Simulation summary

According to r2SCAN+rVV10, a nanosheet of tetragonal SnF4 (I4/mmm, no. 139) (4 layers) has a valence band maximum below the vacuum level of 11.33 eV.
At the HSE06@PBE level, Al4PSb3 (Pmm2) shows a computed E_gap of 1.19 eV.
At the WC level, the (11-20) face of hexagonal NbS (P-6m2, no. 187) (4.9 Å film) (remark: doubtful: it includes the strain energy of another functional's geometry) shows a surface energy of 1.23 J m⁻².
According to DFT-PBE, calcite-type FeCO3 has an average DOS within approximately ±0.4 eV of the Fermi level of 0.590 states/eV per atom, a DOS spin polarization near EF of -100 % and a max. atomic spin moment ms of 3.419 μ_B. In experiments on it, the ordered moment is 5 μB (calcite type, for Fe, neutron diffraction).
According to MACE-MPA-0 (machine-learned potential), tetragonal KZnBi (P4/nmm, no. 129) has a cell volume per atom of 32.1 A^3/atom.
According to PBE+D3(BJ), a sheet of Sb4Se3Te3 (Pm) (2 layers) has a cleavage energy Ecl of 0.55 J m⁻².
According to DFT (LDA), the (11-20) face of trigonal ordered Mg0.5Cd0.5Te (P3m1, no. 156) (9.1 Å film) has an electron affinity of 3.77 eV.
According to MACE-MPA-0 (machine-learned potential), orthorhombic AuCuSn8 (C222, no. 21) has a minimum optical phonon frequency ω_min at the Γ point (imaginary modes negative) of 19.42 1/cm.
According to HSE06@PBE, orthorhombic Ta2O5 (Cmmm, no. 65) has a computed E_gap of 3.94 eV. Experiment gives Ta2O5 (phase not stated) a band gap of 4.0 eV (approximate).
According to PET-OMat-S (machine-learned potential), tetragonal CoAu (P4/mmm, no. 123) has a Voigt–Reuss–Hill shear modulus of 47.56 GPa, a Hill-averaged Young's modulus of 129.2 GPa, a mixing energy relative to Au and Co in the Fm-3m structure of 245.7 meV atom⁻¹, a ν_VRH of 0.358, a longitudinal sound speed in the polycrystalline material of 3.845 km s⁻¹ and a polycrystalline transverse sound velocity of 1.806 km s⁻¹.
According to DFT-r2SCAN, the (001) surface of CrB-type CaSi (Cmcm) (5.8 Å film) has a work function φ of 3.56 eV.
At the DFT-PBEsol level, N at the O position (next to 1 Ge and 2 Si) in orthorhombic ordered Ge0.5Si0.5O2 (Cmmm, no. 65) (under +1% of biaxial strain in the (001) plane ({001} on the underlying tetragonal axes), 6.25% N) (remark: doubtful) shows a max. atomic spin moment ms of 0.294 μ_B.